r²SCAN+rVV10 run on a free-standing (001) film of 8 cation layers cut from polar orthorhombic (Pca21) ZrO2, polar axis c, 1×2 cell, with 1 × (O²⁻ added on the positive face and O²⁻ taken off on the negative face) per 53 Å² cell (remark: not checked against measurements) finished: surface stress component parallel to the 5.06 Å lattice vector (positive = tensile) = 0.23 N/m, in-plane surface stress normal to the 5.06 Å lattice vector (positive = tensile) = 1.75 N/m, magnitude of the surface shear stress along the 5.06 Å cell edge = 0.51 N/m